DFT results

With r2SCAN on r2SCAN+rVV10 geometries, we obtain for a free-standing (100) film of 6 cation layers cut from polar orthorhombic (Pca21) ZrO2 (polar axis c, 1×2 cell, bare, doped with 1 Al for Zr and 1 F for O per 51 Å² cell, dopants in the second cation layer) (remark: the same calculation in r2SCAN+rVV10 missed its lab check; the doped film is only metastable with the dopants in the middle) a solute segregation energy E_segr from the film's mid-thickness (negative for favourable segregation) of -0.512 eV per Al.